First-principles data

pseudowollastonite-type SrSiO3 (+0.8% biaxial strain in the (100) plane) was studied in PET-OMAD-S (machine-learned potential), where its lowest zone-centre optic mode frequency (negative when imaginary) equals 81.35 cm-1.